Calculated properties

transition-state theory on r²SCAN+rVV10 run on methylated amorphous SiO2 as a model for SiOCH, with 2.8 Si–CH3 nm⁻² and 1.4 OH nm⁻², bis(ethylcyclopentadienyl)ruthenium adsorbed on a full inhibitor layer of pivalic acid (bound by tBuCOOH + OH* → C5H9O2* + H2O; 0.7 per nm²), 1.45 nm² slab cell, gas phase at 10 Pa (remark: not checked against measurements; one patch of a glass that a learned potential made; the slab may have a lower form; with estimated vibrations) finished: log10 of the equilibrium fractional coverage by the intact molecule, ignoring reactions (250 °C) = -8.0